Relaxed structures from a DFT study of HCOO adsorbed on Rh(211) precovered with 1.7 hfac per nm²

They can include metastable forms and reference structures, such as a clean host or a free molecule. Learned potentials proposed many of the starting structures, and made any amorphous part.

A slab (C16F18H4O8Rh120), relaxed in rev-vdW-DF2 with the first 60 atoms held:
166
Lattice="13.4753 0 0 -2.6951 13.2031 0 0 0 27.5" pbc="T T F"
Rh 6.738 0 6
Rh -0.27 1.32 6
Rh 6.199 2.641 6
Rh -0.808 3.961 6
Rh 5.66 5.281 6
Rh -1.347 6.601 6
Rh 5.121 7.922 6
Rh -1.887 9.242 6
Rh 4.582 10.562 6
Rh -2.426 11.883 6
Rh 2.156 0.44 6.778
Rh 8.624 1.76 6.778
Rh 1.617 3.081 6.778
Rh 8.085 4.401 6.778
Rh 1.078 5.721 6.778
Rh 7.546 7.042 6.778
Rh 0.539 8.362 6.778
Rh 7.007 9.682 6.778
Rh 0 11.002 6.778
Rh 6.468 12.323 6.778
Rh 11.05 0.88 7.556
Rh 4.043 2.2 7.556
Rh 10.511 3.521 7.556
Rh 3.504 4.841 7.556
Rh 9.972 6.161 7.556
Rh 2.965 7.482 7.556
Rh 9.433 8.802 7.556
Rh 2.426 10.122 7.556
Rh 8.894 11.443 7.556
Rh 1.887 12.763 7.556
Rh 0 0 8.334
Rh 6.468 1.32 8.334
Rh -0.539 2.641 8.334
Rh 5.929 3.961 8.334
Rh -1.078 5.281 8.334
Rh 5.39 6.601 8.334
Rh -1.617 7.922 8.334
Rh 4.851 9.242 8.334
Rh -2.156 10.562 8.334
Rh 4.312 11.883 8.334
Rh 8.894 0.44 9.112
Rh 1.887 1.76 9.112
Rh 8.355 3.081 9.112
Rh 1.347 4.401 9.112
Rh 7.816 5.721 9.112
Rh 0.808 7.042 9.112
Rh 7.277 8.362 9.112
Rh 0.27 9.682 9.112
Rh 6.738 11.002 9.112
Rh -0.269 12.323 9.112
Rh 4.312 0.88 9.89
Rh 10.78 2.2 9.89
Rh 3.773 3.521 9.89
Rh 10.241 4.841 9.89
Rh 3.234 6.161 9.89
Rh 9.702 7.482 9.89
Rh 2.695 8.802 9.89
Rh 9.163 10.122 9.89
Rh 2.156 11.443 9.89
Rh 8.624 12.763 9.89
Rh 5.102 7.917 10.647
Rh 11.564 9.237 10.645
Rh 11.031 11.884 10.645
Rh 13.187 1.322 10.653
Rh 6.177 2.639 10.65
Rh 12.64 3.956 10.663
Rh 5.637 5.274 10.656
Rh 12.109 6.593 10.651
Rh 4.563 10.559 10.652
Rh 4.014 13.197 10.654
Rh 2.142 0.438 11.39
Rh 8.596 1.757 11.403
Rh 1.595 3.079 11.402
Rh 8.06 4.402 11.426
Rh 1.059 5.715 11.391
Rh 7.52 7.03 11.419
Rh 0.513 8.357 11.399
Rh 6.993 9.674 11.387
Rh -0.026 10.997 11.401
Rh 6.445 12.321 11.395
Rh 11.056 0.886 12.215
Rh 4.043 2.198 12.217
Rh 3.509 4.847 12.239
Rh 9.971 6.149 12.194
Rh 2.969 7.482 12.182
Rh 9.44 8.807 12.219
Rh 2.43 10.125 12.208
Rh 8.899 11.444 12.176
Rh 1.884 12.75 12.24
Rh 10.515 3.508 12.251
Rh 0.015 0.013 13.009
Rh 6.458 1.314 13.015
Rh -0.526 2.646 13.036
Rh 5.935 3.96 13.016
Rh -1.067 5.278 13.026
Rh 5.39 6.61 13.005
Rh -1.608 7.923 13.011
Rh 4.868 9.24 13.01
Rh 11.315 10.571 13.005
Rh 4.326 11.875 13.026
Rh 8.85 0.437 13.689
Rh 1.866 1.757 13.689
Rh 8.327 3.042 13.689
Rh 1.349 4.417 13.7
Rh 0.775 7.028 13.679
Rh 7.295 8.387 13.691
Rh 0.227 9.688 13.685
Rh 6.707 10.987 13.678
Rh -0.289 12.318 13.69
Rh 7.788 5.731 13.758
Rh 9.716 7.485 14.443
Rh 4.268 0.865 14.458
Rh 10.737 2.17 14.479
Rh 3.734 3.512 14.46
Rh 10.182 4.825 14.516
Rh 3.191 6.174 14.485
Rh 2.639 8.779 14.457
Rh 9.129 10.135 14.467
Rh 2.129 11.431 14.462
Rh 8.585 12.734 14.456
O 7.295 5.601 15.815
O 3.613 6.882 16.319
C 3.41 8.195 16.337
O 9.648 10.826 16.279
C 9.418 12.133 16.308
C 10.397 5.837 16.425
O 10.048 7.111 16.374
O 4.304 1.084 16.499
O 10.534 1.792 16.544
O 3.841 3.306 16.501
C 9.437 4.731 16.529
F 5.778 8.448 16.507
C 2.025 8.676 16.51
O 1.896 11.101 16.504
F -1.694 12.445 16.463
C 8.024 12.581 16.51
F 13.245 1.039 16.642
C 8.015 4.99 16.629
F -0.771 6.436 16.569
F 4.595 10.279 16.66
H 1.346 7.858 16.78
H 7.372 11.746 16.794
C 4.604 8.954 16.94
C 10.598 12.917 16.909
C 10.284 0.653 17.014
F 12.201 4.349 16.999
C 1.576 9.973 16.955
C 4.083 2.196 17.062
H 9.79 3.871 17.107
C 11.761 5.623 17.102
F -0.695 9.568 17.478
F 6.978 3.104 17.6
F 8.058 0.337 17.758
C 7.264 4.413 17.853
C 0.474 9.969 18.042
F 6.117 5.059 18.079
C 9.309 0.612 18.212
H 4.106 2.2 18.167
F 4.581 8.829 18.291
F 10.588 12.777 18.259
F 11.672 5.919 18.421
F 0.297 11.182 18.576
F 9.279 1.785 18.862
F 8.022 4.467 18.966
F 0.773 9.099 19.034
F 6.955 12.848 19.089

A slab (C16F18H4O8Rh120), relaxed in rev-vdW-DF2 with the first 60 atoms held:
166
Lattice="13.4753 0 0 -2.6951 13.2031 0 0 0 27.5" pbc="T T F"
Rh 6.738 0 6
Rh -0.27 1.32 6
Rh 6.199 2.641 6
Rh -0.808 3.961 6
Rh 5.66 5.281 6
Rh -1.347 6.601 6
Rh 5.121 7.922 6
Rh -1.887 9.242 6
Rh 4.582 10.562 6
Rh -2.426 11.883 6
Rh 2.156 0.44 6.778
Rh 8.624 1.76 6.778
Rh 1.617 3.081 6.778
Rh 8.085 4.401 6.778
Rh 1.078 5.721 6.778
Rh 7.546 7.042 6.778
Rh 0.539 8.362 6.778
Rh 7.007 9.682 6.778
Rh 0 11.002 6.778
Rh 6.468 12.323 6.778
Rh 11.05 0.88 7.556
Rh 4.043 2.2 7.556
Rh 10.511 3.521 7.556
Rh 3.504 4.841 7.556
Rh 9.972 6.161 7.556
Rh 2.965 7.482 7.556
Rh 9.433 8.802 7.556
Rh 2.426 10.122 7.556
Rh 8.894 11.443 7.556
Rh 1.887 12.763 7.556
Rh 0 0 8.334
Rh 6.468 1.32 8.334
Rh -0.539 2.641 8.334
Rh 5.929 3.961 8.334
Rh -1.078 5.281 8.334
Rh 5.39 6.601 8.334
Rh -1.617 7.922 8.334
Rh 4.851 9.242 8.334
Rh -2.156 10.562 8.334
Rh 4.312 11.883 8.334
Rh 8.894 0.44 9.112
Rh 1.887 1.76 9.112
Rh 8.355 3.081 9.112
Rh 1.347 4.401 9.112
Rh 7.816 5.721 9.112
Rh 0.808 7.042 9.112
Rh 7.277 8.362 9.112
Rh 0.27 9.682 9.112
Rh 6.738 11.002 9.112
Rh -0.269 12.323 9.112
Rh 4.312 0.88 9.89
Rh 10.78 2.2 9.89
Rh 3.773 3.521 9.89
Rh 10.241 4.841 9.89
Rh 3.234 6.161 9.89
Rh 9.702 7.482 9.89
Rh 2.695 8.802 9.89
Rh 9.163 10.122 9.89
Rh 2.156 11.443 9.89
Rh 8.624 12.763 9.89
Rh 5.102 7.917 10.647
Rh 11.564 9.237 10.645
Rh 11.031 11.884 10.645
Rh 13.187 1.322 10.654
Rh 6.177 2.639 10.65
Rh 12.64 3.956 10.662
Rh 5.637 5.274 10.656
Rh 12.109 6.593 10.651
Rh 4.563 10.559 10.652
Rh 4.014 13.197 10.654
Rh 2.142 0.438 11.39
Rh 8.596 1.757 11.403
Rh 1.595 3.079 11.402
Rh 8.06 4.402 11.426
Rh 1.059 5.715 11.391
Rh 7.52 7.03 11.419
Rh 0.513 8.357 11.399
Rh 6.993 9.674 11.387
Rh -0.027 10.997 11.401
Rh 6.445 12.321 11.395
Rh 11.055 0.886 12.215
Rh 4.043 2.198 12.217
Rh 3.509 4.847 12.239
Rh 9.971 6.149 12.194
Rh 2.969 7.482 12.183
Rh 9.44 8.807 12.219
Rh 2.43 10.125 12.208
Rh 8.898 11.444 12.176
Rh 1.884 12.75 12.241
Rh 10.515 3.508 12.251
Rh 0.015 0.012 13.009
Rh 6.458 1.314 13.015
Rh -0.525 2.646 13.036
Rh 5.935 3.961 13.016
Rh -1.067 5.278 13.026
Rh 5.39 6.61 13.005
Rh -1.608 7.923 13.011
Rh 4.868 9.24 13.01
Rh 11.314 10.571 13.005
Rh 4.326 11.875 13.026
Rh 8.85 0.437 13.69
Rh 1.866 1.757 13.689
Rh 8.327 3.043 13.689
Rh 1.349 4.417 13.7
Rh 0.775 7.028 13.679
Rh 7.295 8.387 13.691
Rh 0.227 9.688 13.685
Rh 6.707 10.988 13.679
Rh -0.289 12.318 13.69
Rh 7.789 5.731 13.758
Rh 9.715 7.485 14.442
Rh 4.268 0.865 14.458
Rh 10.737 2.17 14.478
Rh 3.734 3.511 14.46
Rh 10.183 4.826 14.516
Rh 3.191 6.173 14.485
Rh 2.639 8.778 14.457
Rh 9.128 10.135 14.468
Rh 2.129 11.431 14.462
Rh 8.584 12.735 14.457
O 7.297 5.599 15.817
O 3.611 6.88 16.32
C 3.409 8.194 16.337
O 9.64 10.824 16.282
C 9.415 12.131 16.31
C 10.398 5.841 16.424
O 10.046 7.114 16.374
O 4.31 1.084 16.499
O 10.539 1.798 16.545
O 3.848 3.307 16.501
C 9.44 4.733 16.53
F 5.777 8.446 16.507
C 2.023 8.675 16.51
O 1.896 11.1 16.504
F -1.696 12.437 16.46
C 8.022 12.587 16.508
F 13.248 1.034 16.64
C 8.018 4.986 16.628
F -0.772 6.446 16.566
F 4.595 10.277 16.662
H 1.344 7.858 16.779
H 7.366 11.755 16.794
C 4.603 8.952 16.941
C 10.598 12.912 16.908
C 10.295 0.661 17.021
F 12.207 4.356 16.994
C 1.575 9.972 16.955
C 4.092 2.197 17.062
H 9.796 3.874 17.108
C 11.763 5.629 17.099
F -0.697 9.571 17.474
F 6.999 3.088 17.594
F 8.094 0.319 17.825
C 7.268 4.401 17.849
C 0.471 9.968 18.041
F 6.114 5.032 18.071
C 9.35 0.622 18.243
H 4.12 2.201 18.167
F 4.58 8.826 18.291
F 10.59 12.774 18.258
F 11.676 5.923 18.418
F 0.296 11.181 18.576
F 9.317 1.804 18.878
F 8.021 4.462 18.966
F 0.768 9.095 19.031
F 7.036 12.877 19.125

A slab (C16F18H4O8Rh120), relaxed in rev-vdW-DF2 with the first 60 atoms held:
166
Lattice="13.4753 0 0 -2.6951 13.2031 0 0 0 27.5" pbc="T T F"
Rh 6.738 0 6
Rh -0.27 1.32 6
Rh 6.199 2.641 6
Rh -0.808 3.961 6
Rh 5.66 5.281 6
Rh -1.347 6.601 6
Rh 5.121 7.922 6
Rh -1.887 9.242 6
Rh 4.582 10.562 6
Rh -2.426 11.883 6
Rh 2.156 0.44 6.778
Rh 8.624 1.76 6.778
Rh 1.617 3.081 6.778
Rh 8.085 4.401 6.778
Rh 1.078 5.721 6.778
Rh 7.546 7.042 6.778
Rh 0.539 8.362 6.778
Rh 7.007 9.682 6.778
Rh 0 11.002 6.778
Rh 6.468 12.323 6.778
Rh 11.05 0.88 7.556
Rh 4.043 2.2 7.556
Rh 10.511 3.521 7.556
Rh 3.504 4.841 7.556
Rh 9.972 6.161 7.556
Rh 2.965 7.482 7.556
Rh 9.433 8.802 7.556
Rh 2.426 10.122 7.556
Rh 8.894 11.443 7.556
Rh 1.887 12.763 7.556
Rh 0 0 8.334
Rh 6.468 1.32 8.334
Rh -0.539 2.641 8.334
Rh 5.929 3.961 8.334
Rh -1.078 5.281 8.334
Rh 5.39 6.601 8.334
Rh -1.617 7.922 8.334
Rh 4.851 9.242 8.334
Rh -2.156 10.562 8.334
Rh 4.312 11.883 8.334
Rh 8.894 0.44 9.112
Rh 1.887 1.76 9.112
Rh 8.355 3.081 9.112
Rh 1.347 4.401 9.112
Rh 7.816 5.721 9.112
Rh 0.808 7.042 9.112
Rh 7.277 8.362 9.112
Rh 0.27 9.682 9.112
Rh 6.738 11.002 9.112
Rh -0.269 12.323 9.112
Rh 4.312 0.88 9.89
Rh 10.78 2.2 9.89
Rh 3.773 3.521 9.89
Rh 10.241 4.841 9.89
Rh 3.234 6.161 9.89
Rh 9.702 7.482 9.89
Rh 2.695 8.802 9.89
Rh 9.163 10.122 9.89
Rh 2.156 11.443 9.89
Rh 8.624 12.763 9.89
Rh 12.648 3.957 10.647
Rh 5.635 5.276 10.645
Rh 5.102 7.923 10.645
Rh 13.183 1.313 10.656
Rh 6.18 2.632 10.651
Rh 12.109 6.598 10.652
Rh 11.561 9.236 10.654
Rh 4.563 10.564 10.653
Rh 11.028 11.881 10.65
Rh 4.016 13.198 10.662
Rh 2.131 0.441 11.426
Rh 8.606 1.754 11.391
Rh 1.591 3.069 11.42
Rh 8.059 4.396 11.399
Rh 1.064 5.713 11.387
Rh 7.52 7.036 11.401
Rh 0.516 8.36 11.396
Rh 6.993 9.68 11.39
Rh -0.028 10.999 11.403
Rh 6.446 12.321 11.402
Rh 11.056 0.886 12.239
Rh 4.042 2.188 12.194
Rh 10.515 3.521 12.183
Rh 3.511 4.846 12.219
Rh 9.976 6.164 12.208
Rh 2.969 7.483 12.176
Rh 9.43 8.789 12.241
Rh 2.431 10.128 12.215
Rh 8.894 11.44 12.217
Rh 1.891 12.75 12.251
Rh 0.007 -0.001 13.016
Rh 6.479 1.317 13.026
Rh -0.539 2.649 13.005
Rh 5.938 3.962 13.011
Rh -1.061 5.279 13.01
Rh 5.385 6.61 13.005
Rh -1.603 7.914 13.026
Rh 4.867 9.255 13.009
Rh 11.309 10.556 13.015
Rh 4.326 11.888 13.035
Rh 8.895 0.457 13.7
Rh 8.321 3.067 13.679
Rh 1.366 4.426 13.691
Rh 7.773 5.726 13.685
Rh 0.778 7.027 13.679
Rh 7.257 8.357 13.69
Rh 0.226 9.679 13.69
Rh 6.718 10.999 13.689
Rh -0.297 12.285 13.689
Rh 1.86 1.77 13.758
Rh 3.787 3.525 14.442
Rh 4.254 0.865 14.516
Rh 10.738 2.213 14.484
Rh 10.186 4.818 14.457
Rh 3.199 6.174 14.467
Rh 9.676 7.47 14.462
Rh 2.657 8.774 14.457
Rh 9.119 10.107 14.458
Rh 2.114 11.412 14.479
Rh 8.585 12.754 14.46
O 1.368 1.637 15.817
O 11.161 2.92 16.319
C 10.958 4.233 16.337
O 3.717 6.863 16.28
C 3.492 8.17 16.308
C 4.469 1.88 16.424
O 4.116 3.152 16.374
C 3.512 0.771 16.531
F -0.149 4.486 16.508
C 9.573 4.715 16.511
O 9.445 7.139 16.505
F 5.856 8.474 16.457
C 2.099 8.626 16.509
O 9.152 10.324 16.499
O 1.92 11.04 16.545
O 8.688 12.547 16.501
C 2.09 1.024 16.629
F 6.774 2.486 16.562
F 4.631 10.276 16.637
F 12.143 6.317 16.662
H 8.894 3.898 16.781
H 1.444 7.794 16.797
C 12.152 4.991 16.941
C 4.675 8.95 16.905
F 6.28 0.397 16.992
C 9.126 6.012 16.957
C 1.677 9.903 17.022
C 5.836 1.669 17.097
C 8.928 11.437 17.063
H 1.173 13.116 17.109
F 6.856 5.611 17.484
F -1.627 12.331 17.595
C 1.339 0.44 17.85
F -0.525 9.562 17.823
C 8.026 6.008 18.047
F 0.185 1.073 18.072
C 0.731 9.864 18.243
H 8.95 11.44 18.168
F 12.128 4.865 18.291
F 4.667 8.812 18.255
F 5.75 1.965 18.416
F 7.852 7.221 18.582
F 0.697 11.045 18.878
F 2.092 0.5 18.966
F 8.326 5.136 19.037
F 1.11 8.916 19.125

A slab (C16F18H4O8Rh120), relaxed in rev-vdW-DF2 with the first 60 atoms held:
166
Lattice="13.4753 0 0 -2.6951 13.2031 0 0 0 27.5" pbc="T T F"
Rh 6.738 0 6
Rh -0.27 1.32 6
Rh 6.199 2.641 6
Rh -0.808 3.961 6
Rh 5.66 5.281 6
Rh -1.347 6.601 6
Rh 5.121 7.922 6
Rh -1.887 9.242 6
Rh 4.582 10.562 6
Rh -2.426 11.883 6
Rh 2.156 0.44 6.778
Rh 8.624 1.76 6.778
Rh 1.617 3.081 6.778
Rh 8.085 4.401 6.778
Rh 1.078 5.721 6.778
Rh 7.546 7.042 6.778
Rh 0.539 8.362 6.778
Rh 7.007 9.682 6.778
Rh 0 11.002 6.778
Rh 6.468 12.323 6.778
Rh 11.05 0.88 7.556
Rh 4.043 2.2 7.556
Rh 10.511 3.521 7.556
Rh 3.504 4.841 7.556
Rh 9.972 6.161 7.556
Rh 2.965 7.482 7.556
Rh 9.433 8.802 7.556
Rh 2.426 10.122 7.556
Rh 8.894 11.443 7.556
Rh 1.887 12.763 7.556
Rh 0 0 8.334
Rh 6.468 1.32 8.334
Rh -0.539 2.641 8.334
Rh 5.929 3.961 8.334
Rh -1.078 5.281 8.334
Rh 5.39 6.601 8.334
Rh -1.617 7.922 8.334
Rh 4.851 9.242 8.334
Rh -2.156 10.562 8.334
Rh 4.312 11.883 8.334
Rh 8.894 0.44 9.112
Rh 1.887 1.76 9.112
Rh 8.355 3.081 9.112
Rh 1.347 4.401 9.112
Rh 7.816 5.721 9.112
Rh 0.808 7.042 9.112
Rh 7.277 8.362 9.112
Rh 0.27 9.682 9.112
Rh 6.738 11.002 9.112
Rh -0.269 12.323 9.112
Rh 4.312 0.88 9.89
Rh 10.78 2.2 9.89
Rh 3.773 3.521 9.89
Rh 10.241 4.841 9.89
Rh 3.234 6.161 9.89
Rh 9.702 7.482 9.89
Rh 2.695 8.802 9.89
Rh 9.163 10.122 9.89
Rh 2.156 11.443 9.89
Rh 8.624 12.763 9.89
Rh 13.19 1.319 10.647
Rh 6.176 2.634 10.647
Rh 5.105 7.919 10.649
Rh 4.564 10.557 10.646
Rh 11.026 11.878 10.645
Rh 12.648 3.958 10.653
Rh 5.634 5.276 10.653
Rh 12.099 6.596 10.662
Rh 11.569 9.234 10.651
Rh 4.015 13.197 10.651
Rh 2.133 0.436 11.403
Rh 8.6 1.756 11.396
Rh 1.605 3.082 11.396
Rh 8.058 4.395 11.402
Rh 1.052 5.718 11.401
Rh 7.518 7.039 11.426
Rh 0.518 8.356 11.396
Rh 6.99 9.668 11.418
Rh -0.028 10.993 11.402
Rh 6.448 12.312 11.395
Rh 11.057 0.879 12.175
Rh 4.042 2.199 12.214
Rh 10.52 3.524 12.216
Rh 3.506 4.851 12.237
Rh 9.973 6.144 12.25
Rh 2.963 7.487 12.185
Rh 9.433 8.787 12.195
Rh 2.422 10.128 12.193
Rh 8.911 11.445 12.22
Rh 1.886 12.754 12.235
Rh 0.015 0.005 13.015
Rh 6.48 1.315 13.022
Rh -0.514 2.649 13.011
Rh 5.921 3.953 13.012
Rh -1.075 5.273 13.03
Rh 5.386 6.6 13.011
Rh -1.601 7.924 13.029
Rh 4.86 9.254 12.993
Rh -2.152 10.564 13.01
Rh 4.326 11.881 13.013
Rh 8.866 0.423 13.681
Rh 1.871 1.761 13.692
Rh 8.311 3.073 13.687
Rh 1.35 4.424 13.699
Rh 7.785 5.68 13.688
Rh 0.777 7.035 13.693
Rh 0.253 9.675 13.691
Rh 6.758 11.024 13.689
Rh -0.283 12.313 13.694
Rh 7.252 8.363 13.763
Rh 9.165 10.12 14.444
Rh 4.273 0.867 14.453
Rh 10.747 2.167 14.452
Rh 3.737 3.517 14.457
Rh 10.19 4.802 14.483
Rh 3.192 6.181 14.488
Rh 9.647 7.458 14.511
Rh 2.703 8.818 14.481
Rh 2.112 11.425 14.457
Rh 8.595 12.771 14.463
O 6.777 8.151 15.838
H 4.912 8.872 16.121
C 3.87 9.196 16.207
O 11.841 0.264 16.264
C 11.593 1.565 16.3
O 3.47 6.822 16.363
C 9.828 8.48 16.421
O 9.425 9.737 16.385
O 2.846 11.386 16.394
O 4.447 1.125 16.483
F 0.475 1.893 16.5
C 10.19 1.99 16.501
O 4.001 3.351 16.485
C 8.926 7.328 16.533
C 2.98 8.055 16.462
F -1.363 9.13 16.496
F 12.705 3.687 16.615
O 9.972 4.4 16.552
C 7.505 7.533 16.644
C 3.733 10.557 16.696
H 9.555 1.142 16.784
C 12.754 2.369 16.91
C 4.286 2.25 17.044
C 9.736 3.254 17.011
F 11.656 7.033 16.963
H 9.323 6.487 17.109
C 11.209 8.306 17.066
F 6.072 10.816 17.115
F 0.889 7.215 17.203
C 1.833 8.138 17.468
F 1.249 9.356 17.491
F 6.399 5.66 17.572
C 4.846 11.08 17.639
F 7.511 2.902 17.745
F 4.754 12.404 17.831
C 6.779 6.925 17.869
H 4.412 2.275 18.141
C 8.762 3.181 18.208
F 5.687 7.635 18.194
F 12.715 2.256 18.262
F 11.149 8.612 18.384
F 2.308 7.894 18.715
F 4.765 10.463 18.837
F 8.718 4.338 18.881
F 7.589 6.889 18.945
F 9.107 2.199 19.065
